| Compound | System | Theory | Remark | Harmonic wavenumber [cm-1] |
|---|---|---|---|---|
| α-cristobalite SiO2(101) with 4.9 single silanols per nm² | band of the C-O stretch of CO bonded to Ru (the higher in wavenumber of 2 such; one mode per cell) at the reacting site after the step O-H* + RuCpEt(CO)2 → O-Ru(C5H5)(CO)2* + C2H6, 1.6 nm² cell | DFT-PBEsol | such values missed their lab check in r2SCAN+rVV10; the product may have lower forms | 2063 |